Crystal	Symmetry	Case	Theory	Result	expt.
MoN3W2	P-6m2, hexagonal	-	DFT-PBEsol	lattice constant a 2.847 Å; lattice constant c 8.598 Å; density 13.91 g/cm³; mean distance to the nearest neighbour 2.161 Å	-
CsCdI2Br	Pmmm	+1.2% uniaxial strain along [010]	DFT-PBEsol	lattice constant a 4.326 Å; lattice constant b 5.526 Å; lattice constant c 7.924 Å; density 5.077 g/cm³; mean distance to the nearest neighbour 3.089 Å; shortest distance from Cs to its first shell of neighbours 3.962 Å	-
Ge2SbTe5Y	P3m1, trigonal	at 4 GPa	rev-vdW-DF2	lattice constant a 4.161 Å; lattice constant c 16.79 Å; density 6.553 g/cm³; mean distance to the nearest neighbour 2.923 Å; shortest distance from Te to its first shell of neighbours 2.860 Å; longest distance from Te to its first shell of neighbours 3.190 Å	-
K2Sr8Si3S5	Fmm2	at 0.5 GPa	DFT-r2SCAN	lattice constant a 12.15 Å; lattice constant b 15.88 Å; lattice constant c 11.02 Å; density 3.196 g/cm³; mean distance to the nearest neighbour 2.853 Å; shortest distance from Sr to its first shell of neighbours 2.751 Å	-
Nb5MoC3N3	P3m1	-	DFT-r2SCAN	lattice constant a 3.013 Å; lattice constant c 16.51 Å; density 8.174 g/cm³; mean distance to the nearest neighbour 2.186 Å; shortest distance from Nb to its first shell of neighbours 2.162 Å; longest distance from Nb to its first shell of neighbours 2.312 Å	-
NbW	Cmmm, orthorhombic	-	DFT-PBE	lattice constant a 3.231 Å; lattice constant b 4.560 Å; lattice constant c 4.596 Å; density 13.57 g/cm³; mean distance to the nearest neighbour 2.795 Å	-
MoO5W	I4mm, tetragonal	-	DFT-PBE	lattice constant a 5.255 Å; lattice constant c 9.058 Å; density 4.777 g/cm³; mean distance to the nearest neighbour 1.876 Å	-
Ge (germanium)	-	-	DFT-PBEsol	lattice constant a 5.671 Å; density 5.289 g/cm³; mean distance to the nearest neighbour 2.456 Å	a = 5.658 Å (diamond, table headed low temperature), density = 5.4 g/cm³ (single crystal, 298 K)